First-principles data

When the Ti-Rh compound TiRh5 in Cmmm is calculated with HISS, the elastic Debye temperature is 507.4 K.

We ran HSE03 on ordered In0.5Ga0.5As in R3m (on the lattice of InGaP2) and found that its theoretical band gap is 0.98 eV. As measured, In0.5Ga0.5As (alloy, F-43m) has a band gap of 0.72 eV (polycrystal, 300 K, direct, n = 5e16 to 2.5e18 cm-3, photoconductivity).

We ran r²SCAN on BaIn2H2 in P-3m1 and found that its volume is 21.4 Å³/atom.

When the indium gallium aluminum antimonide InGa2AlSb4 in Amm2 (-1% biaxial strain in the (100) plane) is calculated with r²SCAN, the longest distance from Al to its first shell of neighbours is 2.703 Å and the strain normal to the (100) plane is 0.624 %.